Simulation summary

1. MgZn₂O₃ in #164, neutral zinc vacancy defect (v_Zn), under +3% of biaxial strain in the (0001) plane ({111} on the underlying cubic axes), 24-atom cell, from the pure elements: PET-OMat-S (machine-learned potential) defect formation energy 4.4 eV